DFT results

gas-phase reaction Hf(CH3O)(MeCp)2(CH3) + SiH3NHSiH3 → Hf(N(SiH3)2)(CH3O)(MeCp)(CH3) + MeCpH, second reactant: a molecular model of an imide bridge; surface modeled: silicon nitride; MeCpH: 1-methylcyclopentadiene by transition-state theory with Eckart tunneling on ωB97M-V//ωB97X-D3(BJ) (remark: not checked against measurements) => log10 k at 100 °C (high-pressure limit, k in cm³ molecule⁻¹ s⁻¹) -32.7, log10 k at 200 °C (high-pressure limit, k in cm³ molecule⁻¹ s⁻¹) -29.3, log10 k at 300 °C (high-pressure limit, k in cm³ molecule⁻¹ s⁻¹) -27.1, log10 k at 400 °C (high-pressure limit, k in cm³ molecule⁻¹ s⁻¹) -25.5
gas-phase proton-transfer reaction Al(CH3)3 + HI → Al(CH3)2I + CH4 by transition-state theory with Eckart tunneling on PW6B95-D3(BJ)//ωB97X-D3(BJ) (remark: the same calculation in ωB97M-V missed its lab check on rates) => log10 k at 100 °C (high-pressure limit, k in cm³ molecule⁻¹ s⁻¹) -13.4, log10 k at 200 °C (high-pressure limit, k in cm³ molecule⁻¹ s⁻¹) -13.3, log10 k at 300 °C (high-pressure limit, k in cm³ molecule⁻¹ s⁻¹) -13.2, log10 k at 400 °C (high-pressure limit, k in cm³ molecule⁻¹ s⁻¹) -13.0